tetragonal Cr2Mn3In (space group P4/mmm) | MACE-MPA-0 (machine-learned potential) | incompressibility: 108 GPa
tetragonal CdHgSe2 (space group P-4m2), 3 + 3 superlattice | Stillinger-Weber (force field) | incompressibility: 53 GPa